Calculated properties

## Zn₄AlSbTe₄ (R3m, #160)
r2SCAN results
computed EP at the smallest direct gap: 2.54 eV

## tin niobate (C2/c, #15)
r2SCAN results
computed EP at the smallest direct gap: 0.32 eV

## LaCdScO4 (Pnma)
r2SCAN results
computed EP at the smallest direct gap: 0.13 eV

## InGa2N3 (P61)
r2SCAN results
computed EP at the smallest direct gap: 9.42 eV
computed offset of the absorption edge above Eg: 0.03 eV

## CuHgSeI (Pmma, #51)
r2SCAN results
computed EP at the smallest direct gap: 0.67 eV

## LiTiMoO4 (P4122)
r²SCAN+U results
computed EP at the smallest direct gap: 0.02 eV
computed offset of the absorption edge above Eg: 0.02 eV
Δn at 589 nm: 0.010
n at 589 nm: 2.52

## CuSbTeS (Pnma)
r2SCAN results
computed EP at the smallest direct gap: 0.42 eV

## Cu₂In₂O₅ (Pna2₁, #33)
r²SCAN+U results
computed EP at the smallest direct gap: 0.00 eV
computed offset of the absorption edge above Eg: 0.63 eV
Δn at 589 nm: 0.425
n at 589 nm: 2.52

## KSe2 (Cmc21)
r²SCAN+rVV10 results
computed EP at the smallest direct gap: 0.07 eV

## molybdenum(IV) telluride (R3m, #160), gap: HSE06, wavelength: 2000, thickness: 500
r2SCAN results
computed EP at the smallest direct gap: 1.50 eV

## defect chalcopyrite zinc aluminum telluride, gap: HSE06, wavelength: 193, thickness: 500
r2SCAN results
computed EP at the smallest direct gap: 3.81 eV

## YSiS3 (R-3)
r2SCAN results
computed EP at the smallest direct gap: 0.02 eV

## trirutile Cr₂MoO₆, gap: G0W0, wavelength: 589, thickness: 500
r²SCAN+U results
computed EP at the smallest direct gap: 0.01 eV

## ordered RbCuSe₀.₅S₀.₅ (P6̄m2, #187)
r²SCAN+rVV10 results
computed EP at the smallest direct gap: 1.37 eV

## LuNbO₃ (Ima2, #46)
r2SCAN results
computed EP at the smallest direct gap: 1.16 eV

## AcBiO₄ (Cmc2₁, #36)
r2SCAN results
computed EP at the smallest direct gap: 0.71 eV

## MgAl₂SnS₅ (P3̄m1, #164)
r²SCAN+rVV10 results
computed EP at the smallest direct gap: 0.67 eV

## ordered Hf₀.₅Ti₀.₅SnO₃ (R3, #146)
r2SCAN results
computed EP at the smallest direct gap: 0.60 eV

## YTa2O5N (Pc), gap: HSE06, wavelength: 589, thickness: 500
r2SCAN results
computed EP at the smallest direct gap: 0.06 eV

## Ba2ZnTeO6 (R-3m)
r²SCAN+rVV10 results
computed EP at the smallest direct gap: 0.00 eV

## mercury(I) molybdate (P2/c, #13)
r2SCAN results
computed EP at the smallest direct gap: 3.77 eV

## GaN3 (P-43m)
r2SCAN results
computed EP at the smallest direct gap: 1.68 eV

## ordered Mg₀.₅Zn₀.₅AlSbTe (P2₁, #4), gap: HSE06, wavelength: 633, thickness: 500
r2SCAN results
computed EP at the smallest direct gap: 4.21 eV

## AgScHfO₄ (Pnma, #62)
r2SCAN results
computed EP at the smallest direct gap: 0.13 eV